Simulation summary

At the r2SCAN+U level, Cu2CoSiO5 in C2/c shows a modulus of rigidity of 31 GPa and a Young modulus of 84 GPa.

At the r2SCAN+U level, Al3CrO6 in R3 shows a modulus of rigidity of 152 GPa and a Young modulus of 379 GPa.

At the r²SCAN level, NdMg4Ga2 in P4_2/mnm shows a modulus of rigidity of 23 GPa and a Young modulus of 59 GPa.

At the PBEsol level, CoPbGe in F-43m shows a modulus of rigidity of 16 GPa and a Young modulus of 45 GPa.

According to r²SCAN, Nb2Cr2C3 in R-3m has a modulus of rigidity of 57 GPa and a Young modulus of 155 GPa.

At the r²SCAN level, NdCrB4 in Pbam shows a modulus of rigidity of 189 GPa and a Young modulus of 427 GPa.

At the r2SCAN+rVV10 level, TlGe3SbTe5 in R3m shows a modulus of rigidity of 25 GPa and a Young modulus of 61 GPa.

At the r2SCAN+D4 level, GeTeSe in P2_1/c shows a modulus of rigidity of 6 GPa and a Young modulus of 15 GPa.

According to r²SCAN, δ-tantalum nitride has a modulus of rigidity of 120 GPa and a Young modulus of 324 GPa. Experiment gives TaN (hexagonal) a Young's modulus of 590 GPa.

According to r²SCAN, AgAsO3 in R-3 has a modulus of rigidity of 32 GPa and a Young modulus of 88 GPa.

At the r²SCAN level, La3HfSb5 in P6_3/mcm shows a modulus of rigidity of 35 GPa and a Young modulus of 90 GPa.

At the r²SCAN level, L10 MnPd in P4/mmm shows a modulus of rigidity of 73 GPa and a Young modulus of 188 GPa.

At the r²SCAN level, Zr2TaC2 in C2/c shows a modulus of rigidity of 130 GPa and a Young modulus of 317 GPa.

According to r²SCAN, BaGdPd4Si4 in P4/mmm has a modulus of rigidity of 42 GPa and a Young modulus of 107 GPa.

At the r²SCAN level, CaCe2N3 in C2/m shows a modulus of rigidity of 72 GPa and a Young modulus of 182 GPa.

According to r²SCAN, Ni5Sn in C2/m has a modulus of rigidity of 71 GPa and a Young modulus of 188 GPa.

According to PBEsol, HoTaC2 in R-3m has a modulus of rigidity of 167 GPa and a Young modulus of 403 GPa.

At the r2SCAN+rVV10 level, Y4Cu2AuSb8 in P-4m2 shows a modulus of rigidity of 31 GPa and a Young modulus of 83 GPa.

At the r²SCAN level, TiWCu in P4/nmm shows a modulus of rigidity of 90 GPa and a Young modulus of 234 GPa.

According to r²SCAN, Ag2BeSnTe4 in I-42m has a modulus of rigidity of 17 GPa and a Young modulus of 44 GPa.

At the r2SCAN+rVV10 level, Ta8W in I4/mmm shows a modulus of rigidity of 76 GPa and a Young modulus of 205 GPa.

At the r²SCAN level, AgZn2BO4 in I-42m shows a modulus of rigidity of 49 GPa and a Young modulus of 133 GPa.

According to r2SCAN+U, Ga2V4O11 in P-1 has a modulus of rigidity of 97 GPa and a Young modulus of 253 GPa.

According to r2SCAN+rVV10, PbCl2-type BaBrCl in Pnma has a modulus of rigidity of 7 GPa and a Young modulus of 20 GPa.